First-principles data

Al3PAsSb [No. 8], using the Ga3PAsSb cell parameters | HSE06 | theoretical band gap 1.49 eV